Within ωB97M-V/SMD//B3LYP-D4 with no outer waters, the formation of [WF5(OH)] and H2O from [WOF4(H2O)] and HF in aqueous solution (remark: not checked against measurements, and ωB97M-V/SMD's mean absolute error on binding constants is 8.1 log units) is found to have a log10 of the equilibrium constant at 25 °C of -9.4 and a standard Gibbs energy of reaction at 25 °C of 53.9 kJ/mol.

An Al atom (in C3H7AlO; bonded to O, and to 3 O of the surface) of the adsorbed product of the step O-H* + O-AlMe(OiPr)* → (O)2Al(OiPr)* + CH4 (earlier: AlMe2(OiPr) monomer binds at O-H and loses Me as CH4) on amorphous SiO2 with a surface OH density of 4.1 nm⁻² (coverage = 0.69/nm2) was studied in PBEsol ΔSCF on r²SCAN+rVV10 geometries (remark: not checked against measurements; one small patch, and a learned potential made the glass; the surface is metastable, as it has a lower form; the product may have lower forms), where its core-level Al 2p3/2 binding-energy shift (relative to Al bonded to O and 2 C in gaseous AlMe2(OiPr)) equals 0.91 eV.